[ωB97X-D3(BJ)] gas-phase proton-transfer reaction GeCl3I + HI → GeCl2I2 + HCl: Ge-Cl distance (reacting bond in the first reactant) = 2.12 Å, Ge-Cl Mayer bond order (reacting bond in the first reactant) = 1.10, Hirshfeld charge on the Ge in the first reactant = 0.36 e, H-I distance (reacting bond in the second reactant) = 1.61 Å, H-I Mayer bond order (reacting bond in the second reactant) = 0.99